DFT results

At the SevenNet-0 (machine-learned potential) level, Sn substituting for Si in Mg2Si in Fm-3m (1 in 16) shows a substitution energy of -0.11 eV.
According to MACE-MPA-0 (machine-learned potential), the Cu_Ni defect (next to 3 B and 10 Ni) in Ni₃B in No. 1 (1 in 24) has a substitution energy of 0.29 eV.